DFT results

SiClI3 on the mixed cobalt/silicon-terminated CoSi2 (110) surface / rev-vdW-DF2 / shortest adsorbate-to-substrate I–Co bond distance: 2.66 angstrom / intra-adsorbate Cl–Si bond length: 2.06 angstrom / longest Si-I bond length in the adsorbate: 2.53 angstrom